SnCSi₈ [Cm, No. 8]
functional: GFN1-xTB (tight binding)
transverse speed of sound in a polycrystal: 3.897 km/s
elastic Debye temperature: 476.6 K